First-principles data

Task: estimate the RPA@r2SCAN result for SnS (tin sulfide) in P6_3mc (remark: doubtful: it includes the strain energy of another functional's geometry).
Answer: total-energy difference E − E_Imm2 184.4 meV atom⁻¹